Calculated properties

When AlPt₉Sn₂ (space group P4/mmm, tetragonal) is calculated with HSE, the N(E) within ~0.4 eV of E_F is 0.319 states/eV per atom.
We ran HSE06+D3(BJ) on a tellurium atom occupying a selenium lattice site (TeSe) in S₄Se₂Zr₃ (space group P-3m1, trigonal) (1 in 14) and found that its calculated largest spacing between adjacent energy levels near the Fermi level is 1.064 eV and its calculated HOMO-LUMO gap is 1.064 eV.
When C₄NiSc₃ (space group Immm, orthorhombic) is calculated with GGA-PBEsol, the N(E) within ~0.2 eV of E_F is 0.281 states/eV per atom.
When As₃CdIn₇P₄Sb (space group P1, triclinic) (far pair) is calculated with WC, the calculated HOMO-LUMO gap is 0.000 eV.
We ran r²SCAN+D3(BJ)-ATM+SOC on a germanium atom occupying an antimony lattice site (GeSb) in BaInSb (space group Pnma, orthorhombic) (1 in 8) (remark: doubtful: it includes the strain energy of another functional's geometry) and found that its substitutional energy is 0.96 eV.
We ran GGA-PBEsol on AuCa₆Zn₅ (space group Cmmm, orthorhombic) and found that its Debye temperature derived from elastic moduli is 262.1 K.
When a (10-10)-cut slab of Al₃PdSi₂Y₃ (about 12 Å thick (on the ordered crystal's own axes)) is calculated with vdW-DF3-opt2, the N(E) within ~0.2 eV of E_F is 0.316 states/eV per atom.
We ran HSE on the (100) surface plane of AgInTi (space group C2/m, monoclinic) (21.4 Å film) and found that its magnetization M is 0.46 μB per atom.
We ran GGA-PBEsol on YAgAl (space group P-62m) and found that its calculated band-gap energy is 0.00 eV.
We ran SevenNet-l3i5 (machine-learned potential) on InN₄Sc₂Y (space group Imma, orthorhombic) and found that its E_f is -1.31 eV atom⁻¹.
We ran SCAN on Fr₂MgSe₂ (space group Ibam, orthorhombic) (remark: doubtful: it includes the strain energy of another functional's geometry) and found that its E_f is -1.41 eV atom⁻¹.
We ran LDA on the (10-10) surface plane of CaMg₂S₃ (space group P-3m1, trigonal) (9.8 Å film) and found that its calculated direct gap E_g,dir is 0.788 eV.
When neutral antisite selenium on the lead sublattice (SePb) (site 1 of 4) in ordered PbS₀.₅Se₀.₁₂₅Te₀.₃₇₅ (space group P-1, triclinic) (32-atom cell, from the pure elements) is calculated with HSE (remark: doubtful: it includes the strain energy of another functional's geometry), the energy of formation is 2.11 eV.
We ran r²SCAN on neutral interstitial copper (Cuᵢ) in Cu₄GaP₁₀ (space group R3m, rhombohedral) (30-atom cell) and found that its maximum displacement of a host atom from its unrelaxed position is 0.126 Å.
When Hf2Zr4Nb2CN7 (space group C2/m) (close pair) is calculated with r²SCAN, the N(E) within ~0.4 eV of E_F is 0.348 states/eV per atom.
We ran r²SCAN0 on a silicon atom occupying a zinc lattice site (SiZn) in Sb₂SnZn (space group I-42d, tetragonal) (1 in 8) and found that its highest spin magnetic moment among all atomic sites is 0.012 μB.